First-principles data

cubic MgO (magnesia) (space group Fm-3m, #225), defect pair of a Ga atom occupying a Mg lattice site and the H interstitial (Ga_Mg–H_i), charge +1, spin 1/2, about C4v symmetry, nucleus: H with 1 O at 1.03 Å and 1 Ga at 1.70 Å, part of the defect and with the most spin | HSE06 (remark: this charge is never the stable one) | isotropic ¹H hyperfine coupling a 53.8 MHz | axial ¹H hyperfine coupling b (A∥ = a + 2b) 43.3 MHz | net spin on the atom (in its Voronoi cell) 0.263 electrons | net s spin on the atom (in its PAW sphere) 0.017 electrons | net p spin on the atom (in its PAW sphere) 0.035 electrons
cubic Y2O3 (space group Ia-3), Zr on Y's site next to interstitial H, charge -1, spin 1/2, on the Y site with 6 O at a mean 2.28 Å, about C1 symmetry, nucleus: H with 4 Y at 2.28 to 2.35 Å and 5 O at 2.53 to 2.60 Å, part of the defect, 4.43 Å from the atom with the most spin | DD-PBE0 on HSE06 geometries | isotropic ¹H hyperfine coupling a -0.04 MHz | axial ¹H hyperfine coupling b (A∥ = a + 2b) 0.54 MHz | net spin on the atom (in its Voronoi cell) 0.000 electrons